Computed values

When C at the fcc Cu Σ27(115)[1-10] symmetric tilt grain boundary (preferred segregation site, areal solute density 1/1.00 nm⁻²) is calculated with r2SCAN, the shortest C-Cu distance from the solute is 1.96 Å, the Bader charge of the C solute is -1.03 e and the Voronoi volume of the C solute is 7.2 Å³.